DFT results

zinc-blende ZnS
functional: Stillinger-Weber (force field)
bulk modulus: 79 GPa
lab value: bulk modulus 78 GPa (cubic, 293 K, polycrystal average from single-crystal data)